DFT results

| Compound | Space group | Method | Result |
|---|---|---|---|
| Sc3CoRu2 | Cmmm | r²SCAN | C44 48.4 GPa; C55 49.0 GPa; C66 81.3 GPa |
| Ag2BiS3 | #2 | r²SCAN | C24 2.9 GPa; C25 7.3 GPa; C26 8.5 GPa; C34 -2.4 GPa; C35 4.2 GPa; C36 12.1 GPa |
| Ba(OH)Cl·2H2O | #129 | r2SCAN+rVV10 | C11 72.4 GPa; C12 19.3 GPa; C13 16.8 GPa; C33 42.3 GPa; C44 9.9 GPa; C66 20.6 GPa |
| Na2B2O4(OH)4·6H2O | #2 | r2SCAN+rVV10 | C44 16.3 GPa; C55 11.0 GPa; C66 9.1 GPa; C14 -0.8 GPa; C15 -4.9 GPa; C16 -0.4 GPa |
| LaPdGe3 | #107 | r²SCAN | C11 145 GPa; C12 74.8 GPa; C13 71.2 GPa; C33 145 GPa; C44 45.0 GPa; C66 38.7 GPa |
| La2PdCu3 | #69 | r²SCAN | C11 85.5 GPa; C12 55.8 GPa; C13 55.3 GPa; C22 113 GPa; C23 94.4 GPa; C33 115 GPa |
| TaZn2Ga4 | #139 | r²SCAN | C11 200 GPa; C12 43.7 GPa; C13 73.6 GPa; C33 178 GPa; C44 73.2 GPa; C66 53.9 GPa |
| YAuO | #129 | r²SCAN | C11 158 GPa; C12 77.4 GPa; C13 70.7 GPa; C33 131 GPa; C44 18.5 GPa; C66 70.3 GPa |